DFT results

α-cristobalite SiO2(101) with 4.9 single silanols per nm², band of the symmetric N-C stretch of CH3 bonded to N (the lower in wavenumber of 2 such; one mode per cell) at the reacting site after the step Hf-O-H* + SiH(NMe2)3 → Hf-O-SiH(NMe2)2* + HNMe2 (earlier: HfCl4 binds at O-H and loses Cl as HCl, then H2O replaces the grafted group's Cl with OH, releasing HCl (three times)), 1.6 nm² cell / r2SCAN+rVV10 (remark: not checked against measurements; the product may have lower forms) / IR intensity per cell with the field normal to the surface: 0.1 km/mol